Calculated properties

With one-shot HSE06 on r2SCAN+rVV10 orbitals and geometries, we obtain for an isolated slab with 6 metal-atom layers built from bulk P42/nmc ZrO2 in the (101) orientation (indexed on a 3.6 × 3.6 × 5.2 Å cell, bare, doped with 1 Hf for Zr per 45 Å² cell, dopants in the second cation layer) (remark: the same calculation in r2SCAN+rVV10 missed its lab check) a segregation energy from the film's middle (negative if favorable) of -0.009 eV per Hf.